{"compound": "tetragonal Hf2VN4", "space_group": "P4/nmm, no. 129", "method": "r2SCAN meta-GGA", "magnetic moment [μB per atom]": 0.00}
{"compound": "monoclinic Na2CoAlO4", "space_group": "P2/m, no. 10", "method": "r2SCANh", "magnetic moment [μB per atom]": 0.00}
{"compound": "orthorhombic CsInSiO4", "space_group": "C222_1, no. 20", "method": "r2SCANh", "magnetic moment [μB per atom]": 0.00}
{"compound": "tetragonal Ni3Ga2Sb4", "space_group": "P4/mmm, no. 123", "method": "r2SCAN+rVV10", "magnetic moment [μB per atom]": 0.00}
{"compound": "NiGaF5", "space_group": "P21212", "method": "r2SCAN+U", "magnetic moment [μB per atom]": 0.00}
{"compound": "orthorhombic ZnNi2GeO5", "space_group": "Imma, no. 74", "method": "r2SCAN+U", "magnetic moment [μB per atom]": 0.11}
{"compound": "Tl3CdNi4O14", "space_group": "R-3m", "method": "r2SCAN meta-GGA", "remark": "the magnetic order is undecided", "magnetic moment [μB per atom]": 0.05}
{"compound": "Bi2CrS4", "space_group": "P21/m", "method": "r2SCAN+rVV10", "remark": "the magnetic order is undecided", "magnetic moment [μB per atom]": 0.43}
{"compound": "monoclinic Cu3GeO5", "space_group": "P2/c, no. 13", "method": "r2SCAN meta-GGA", "magnetic moment [μB per atom]": 0.00}
{"compound": "Fr2PtSb2", "space_group": "Cmcm", "method": "r2SCAN+rVV10", "magnetic moment [μB per atom]": 0.00}
{"compound": "TiWSn2", "space_group": "I4/mmm", "method": "r2SCAN meta-GGA", "magnetic moment [μB per atom]": 0.00}
{"compound": "monoclinic NiZrSe5", "space_group": "P2_1/m, no. 11", "method": "r2SCAN+rVV10", "magnetic moment [μB per atom]": 0.00}
{"compound": "trigonal Ca4Be2As2S3", "space_group": "P-3m1, no. 164", "method": "r2SCAN+rVV10", "magnetic moment [μB per atom]": 0.00}
{"compound": "CsAlCl3", "space_group": "R-3m", "method": "r2SCAN meta-GGA", "magnetic moment [μB per atom]": 0.00}
{"compound": "triclinic Li2MoTe3", "space_group": "P-1, no. 2", "method": "r2SCAN meta-GGA", "magnetic moment [μB per atom]": 0.00}
{"compound": "hexagonal FeRu3", "space_group": "P6_3/mmc, no. 194", "method": "r2SCAN meta-GGA", "magnetic moment [μB per atom]": 0.25}